| Crystal | System | Method | Remark | Stable charge with the Fermi level at the VBM of 4H-SiC [e] | Stable charge with the Fermi level at the CBM of 4H-SiC [e] |
|---|---|---|---|---|---|
| C dangling bond (backed by three Si, a C adatom over a second-layer C) with added Cl near the interface of SiO2 on the polar faces of 4H-SiC | 0.4 Å into a-SiO2 from interface 1 (a-SiO2 on Si-face (0001) 4H-SiC) | HSE06 | one site in one model; shallow levels aren't counted; a lower structure may be missing; the passivant also bonds to other atoms; the defect moves or rebonds away from this site | 2 | 0.00 |